First-principles data

We ran r2SCAN+rVV10 on a ferroelectric Pca2_1 Hf0.5Zr0.5O2(001) film sandwiched between Zr(0001) electrodes under short-circuit conditions (8 cation planes thick, ordered alloy, hcp Zr strained to fit the film, abrupt single-domain model, polarization counted from cubic fluorite, polarized from bottom to top, with one O moved from the film's outermost layer into the electrode at the bottom interface, one per 79 Å², neutral cell, planes counted from the interface that the polarization points away from) (remark: not checked against measurements; the electrode is strained by up to 6.6%; an electrode reconstructed) and found that its layer-resolved defect-induced band shift vs. E_F (cation layer 7) is 0.01 eV and its layer-resolved defect-induced band shift vs. E_F (cation layer 8) is 0.00 eV.
We ran optB88-vdW//rev-vdW-DF2 on the reaction Rh(acac)3(g) + 3/2 chd(g) → Rh(s) + 3 Hacac(g) + 3/2 C6H6(g) (Hacac: acetylacetone (enol), acac: acetylacetonate, chd: 1,3-cyclohexadiene) (remark: this method missed its lab check, putting depositions too far uphill) and found that its ZPE-uncorrected reaction energy (electronic energies only) is -0.79 eV, its free energy change of the reaction at 200 °C, 1 bar of each gas is -2.62 eV, its free energy change of the reaction at 300 °C, 1 bar of each gas is -2.96 eV and its free energy change of the reaction at 400 °C, 1 bar of each gas is -3.29 eV.
When a pair made of interstitial copper and calcium substituting for hafnium in monoclinic HfO2 (charge +2, spin 1/2, about C1 symmetry, nucleus: Cu with 4 O at 1.80 to 1.83 Å, 1 Ca at 2.56 Å and 1 Hf at 2.60 Å, part of the defect, 3.86 Å from the atom with the most spin) is calculated with HSE06, the Voronoi spin population of the atom is -0.001 electrons and the atomic d spin population ρ_d (PAW sphere) is -0.001 electrons.
When a hydroxyl's O at interstitial H (charge +1) in a-InGaZnO (In:Ga:Zn = 2:1:1) is calculated with LAK ΔSCF on r2SCAN geometries (remark: a learned potential made the glass; some sites aren't minima in HSE06; some sites include a lasting rearrangement of the glass), the 1-sigma scatter of the oxygen 1s core-electron binding energy shift (ΔCEBE) across 33 sites is 0.38 eV.
We ran PBEsol on the band of the Ga-O stretch of OH bonded to Ga (the higher in wavenumber of 2 such; one mode per cell) at the reacting site before the step O-H* + TiCl4 → O-TiCl3* + HCl on a-InGaZnO4 terminated by OH at an areal density of 6.9 nm⁻² (cell area 1.2 nm²) (remark: not checked against measurements; one small patch, and a learned potential made the glass; rough, from few k-points) and found that its in-plane infrared intensity I_x + I_y per cell is 71 km/mol.
We ran r2SCAN+rVV10 on tetragonal (P42/nmc) ZrO2 with La on 6.25% of the cation sites and compensating vacancies on 1.56% of the O sites (clamped to the polar phase's (111) plane at -3% biaxial strain, in its own lowest orientation, one quasi-random Zr30La2O63 cell) (remark: this method missed its lab check; the tetragonal cell is distorted, and is tetragonal only on average) and found that its relative energy with respect to the ferroelectric Pca2_1 film is -60.6 meV per formula unit.
When the protolytic elimination of HCl from RhCl3 + CH3SH to form Rh(CH3S)Cl2 in the gas phase is calculated with r2SCAN-D4//ωB97X-D3(BJ) (remark: the same calculation in ωB97M-V missed its lab check on transition metals' reaction enthalpies; a ground state's spin is unsure), the 298 K reaction enthalpy is -99.7 kJ/mol.
We ran HSE06 on r2SCAN geometries on ZnSe (F-43m) with Cl replacing 3.12% of the Se atoms (6.9×10²⁰ cm⁻³) (neutral dopants arranged periodically, fixed undoped r2SCAN cell, without spin-orbit interaction) (remark: not checked against measurements) and found that its free-electron density normalized to the dopant density (n/N_dop) is 1 and its theoretical undoped host band gap is 2.381 eV.
When copper substituting for boron in c-BN (net magnetization 1 μB (q = -1), 0 μB (q = -2)) is calculated with HISS (remark: this method missed its lab check), the (-/2-) CTL above the VBM is 4.21 eV and the (-/2-) CTL below the CBM is 2.44 eV.
We ran DD-RSH-CAM on Li on B's site in Al7BN8 (Cm) (an ordered alloy) and found that its (4+/2+) CTL above the VBM is 0.92 eV, its (4+/2+) CTL below the CBM is 4.97 eV, its (2+/0) CTL above the VBM is 0.95 eV, its (2+/0) CTL below the CBM is 4.94 eV, its acceptor ionization energy (0/-) is 1.32 eV and its (0/-) CTL below the CBM is 4.58 eV.
When tellurium substituting for oxygen in corundum (Al2O3) (net magnetization 1 μB (q = +5), 0 μB (q = +4), metastable geometry for q = +4) is calculated with r2SCAN (remark: it has rearranged away from the named sites; an unsure charge correction; such barriers missed their lab check, and real ones can be far lower), the classical h⁺ capture barrier (CCD curve crossing, q_initial = +4) is 0.00 eV and the ΔE_b for h⁺ capture (Marcus), initial charge state +4 is 0.00 eV.
When nitrogen substituting for oxygen in A-La2O3 (net magnetization 0 μB (q = +7), 1 μB (q = +6), metastable geometry for q = +6) is calculated with DD-r2SCAN (remark: it has rearranged away from the named sites; one charge is never the lowest (negative U); an unsure charge correction), the mass-weighted displacement ΔQ between charge states +7 and +6 is 5.83 amu^½ Å and the maximum atomic displacement between charge states +7 and +6 is 0.30 Å.